1. intermetallic CaLa$_{2}$Pt$_{2}$ (P4/mbm), (100) facet, 4.0 Å slab: HSE06 calculated bandgap energy 0.00 eV
2. BaSnNb2O8 (C2/m), (100) surface, 9.0 Å film: HSE06 calculated bandgap energy 2.85 eV
3. ordered Hf$_{3.5}$Ti$_{0.5}$Mo$_{3}$ (Pm): HSE06 calculated bandgap energy 0.00 eV
4. Ag$_{3}$F$_{4}$LiPb$_{4}$Te$_{4}$ (I-42m): HSE12 calculated bandgap energy 1.77 eV